Computed values

Compound & Space group & Case & Theory & Result \\
\hline
AlInGa2S6 & R3 & +1.2% biaxial strain in the (0001) plane & PET-OMat-S (machine-learned potential) & ΔE vs. the undeformed cell 2.868 meV per atom; ⟨σ_∥⟩ (tension positive) 1.956 GPa \\
HfO₈Ti₂Zr & P4̄m2, tetragonal & biaxially strained by -1.6% in the (110) plane & PBEsol & lowest optical phonon frequency at Γ (imaginary shown as negative) -129.8 cm^-1; ⟨ε_∞⟩ 5.520; static refractive index n(0) averaged over directions 2.349 \\
Al₂FeMn & P4/mmm, tetragonal & ε = -1.5% along [100], all other strain components zero & PBEsol & electronic DOS in a window of about ±0.2 eV centered on the Fermi energy 0.802 states/eV per atom; average v_F 2.673 10⁵ m/s; spin polarization around the Fermi energy -60.52 %; highest spin magnetic moment among all atomic sites 2.065 μB; ΔE vs. the undeformed cell 2.463 meV per atom; uniaxial stress (+ tensile, − compressive) -4.080 GPa \\
AlPt & R3̄m, rhombohedral & - & PBE & mean atomic volume 15.2 Å³/atom \\